compound	symmetry	functional	energy of formation [eV per atom]
Pb2Ni5O12	P2/m, No. 10	r²SCAN+rVV10	-0.94
NaLiSe	Pnma, No. 62	r2SCAN	-1.36
Ni3InGaSe2	R-3m, No. 166	r2SCAN	-0.34
Cu2V3Cl8	R-3m, No. 166	r²SCAN+rVV10	-1.40
Lu2TiRe2Si4	P2_1/c, No. 14	PBE	-0.68
Ta4SiTe4	Ibam, No. 72	r²SCAN+rVV10	-0.57
ZnH2P2O5	I4_1, No. 80	PBE	-1.52
K2NbRhP2	Ibam, No. 72	r²SCAN+rVV10	-0.58